| compound | symmetry | method | energy separation between the two highest valence bands [eV] |
|---|---|---|---|
| LuBaLiSe₃ | Cmcm, #63 | r2SCAN+rVV10 | 0.00 |